| Compound | Space group | System | Method | Remark | Result |
|---|---|---|---|---|---|
| LiMg2InSe4 | Pmn2_1 | H interstitial defect | HSE06 | - | transition level above valence band (+1/-1) 2.13 eV; transition level below conduction band (+1/-1) 0.98 eV |
| β-MgSO4 | - | substitutional N on the O site, Wyckoff position 4c at (0.35, 0.25, 0.46), growth conditions giving the defect its lowest formation energy | r²SCAN with HSE06 band edges | - | formation energy with Fermi level at valence band top (charge +1) 2.27 eV; formation energy with Fermi level at valence band top (charge 0) 3.42 eV; formation energy with Fermi level at valence band top (charge -1) 6.45 eV |
| Bi1.917Ir0.083Te3 | R-3m | random alloy | r²SCAN+rVV10 | - | mixing energy 5.5 meV/atom; interaction parameter 0.343 eV per shared site; density 7.66 g/cm³; volume above Vegard's law 0.5 % |
| Ni2SbTe2 (0001) | P6_3/mmc | Te termination above Ni | r²SCAN+rVV10 | - | surface energy 0.25 J/m² |
| CaMgSi2O6 | C2/c | substitutional F on the O site, Wyckoff site 8f, x = 0.13, y = 0.1, z = 0.69, optimal growth conditions for forming this defect | r²SCAN with HSE06 band edges | - | formation energy with Fermi level in mid gap 0.28 eV |
| SrCaSi | Pnma | interstitial Si, in the growth that favours it most | r²SCAN with HSE06 band edges | - | formation energy with Fermi level at valence band top (charge -2) 3.66 eV |
| Ba2Au3 (021) | Cmcm | BaAu termination above Au | r2SCAN | - | outer atoms move out from slab middle (Ba) -0.36 Å; outer atoms move out from slab middle (Au) -0.09 Å |
| alpha-NbO2 | - | - | r²SCAN with HSE06 band edges | - | p type limit above valence band 0.38 eV |
| TiIrSe4 | C2/m | - | r²SCAN+rVV10 | - | theoretical layer band gap 0.00 eV |
| Y3CuGeS7 | P6_3 | substitutional N on the S site, Wyckoff site 2b, x = 1/3, y = 2/3, z = 0.79 | r²SCAN with HSE06 band edges | further charges may be stable | emission width at 300 K (electron capture at charge 0) 0.34 eV |
| CuZnGaSe3 | Cm | substitutional Al on the Zn site | HSE06 | - | transition level above valence band (+1/0) 1.18 eV; transition level below conduction band (+1/0) 0.01 eV |
| ZrW2O8 | P213 | Al on Zr's site, in the growth that favours it most | r²SCAN with HSE06 band edges | further charges may be stable | formation energy with Fermi level at valence band top (charge 0) 1.91 eV; formation energy with Fermi level at valence band top (charge -1) 3.67 eV |
| SrCa3O4 | Pm-3m | Li on Sr's site | r²SCAN with HSE06 band edges | further charges may be stable | emission width at 300 K (electron capture at charge 0) 0.60 eV |
| Ba4HfO6 | R-3c | neutral Hf-site vacancy, hafnium-rich environment | r2SCAN | - | change of net moment 0.0 μB |
| Mg2Al2S5 | P-3m1 | S-site vacancy, lattice site 1a (0 0 0), growth environment most favourable for its incorporation | r²SCAN+rVV10 with HSE06 band edges | - | formation energy with Fermi level in mid gap 0.77 eV |
| SrCu2GeSe4 | Ama2 | substitutional Sb on the Ge site, Δμ at the growth limit of lowest defect ΔHf | r²SCAN with HSE06 band edges | - | formation energy with Fermi level at valence band top (charge +1) 0.48 eV; formation energy with Fermi level at valence band top (charge 0) 1.22 eV; formation energy with Fermi level at valence band top (charge -1) 2.38 eV; formation energy with Fermi level at valence band top (charge -2) 4.48 eV |
| alpha-CaSiO3 | C2/c | substitutional P on the Si site, crystallographic site 8f, atomic coordinates (0.21, 0.46, 0.12) | HSE06 | - | transition level above valence band (+1/-1) 4.86 eV; transition level below conduction band (+1/-1) 1.68 eV |
| TiNiBi | Pmma | - | r²SCAN+rVV10 | - | layer thickness between outermost nuclei 6.68 Å; layer spacing in the crystal 9.95 Å; shortest contact between layers 3.81 Å |
| KNiPO4·H2O | Pmn21 | (100) surface, ending in O over H, from the bulk band edges | HSE06 | - | electron affinity 1.56 eV |
| LaZnB5O10 (001) | P2_1/c | BO (out of BO2) termination above O (out of BO2) and B | r2SCAN | - | theoretical gap at face 4.89 eV |
| MnVO4 (001) | Imma | 2 O termination above V, from the bulk band edges | r²SCAN+U | - | electron affinity 6.09 eV |
| cubic Ag3PO4 (100) | - | a half layer of Ag termination above 2 O, from the bulk band edges | HSE06 | - | electron affinity 4.92 eV |
| hexagonal BN | - | substitutional Re on the B site | r²SCAN+rVV10 with HSE06 band edges | - | unpaired electrons (charge +2) 2; unpaired electrons (charge +1) 1; unpaired electrons (charge 0) 0.00; unpaired electrons (charge -1) 1; unpaired electrons (charge -3) 1 |
| ScMgGa2 (110) | P4/mmm | a half layer of Ga termination above ScMg | r2SCAN | - | outer atoms move out from slab middle (Ga) -0.33 Å |